amorphous InGaZnO4 with 6.9 OH per nm², band of the bend of OH bonded to Ga and In (the 4th highest in wavenumber of 4 such; 2 modes per cell) at the reacting site after the step O-H* + WF6 → O-WF5* + HF, 1.2 nm² cell by r2SCAN+rVV10 (remark: one small patch, and a learned potential made the glass; the product may have lower forms) -> relative weight of the specified vibration in the band 26 %
alpha-cristobalite SiO2 (101) surface carrying 4.9 × 10¹⁴ single silanols/cm², band of the rock of CH3 bonded to N (mixed with the rock of CH3 bonded to C; the higher in wavenumber of 2 such; one mode per cell) at the reacting site before the step O-Hf(NEtMe)(OH)2* + H2O → O-Hf(OH)3* + HNEtMe (earlier: Hf(NEtMe)4 binds at O-H and loses NEtMe as HNEtMe, then H2O replaces the grafted group's NEtMe with OH, releasing HNEtMe (twice)), 1.6 nm² surface cell by r2SCAN+rVV10 -> relative weight of the specified vibration in the band 32 %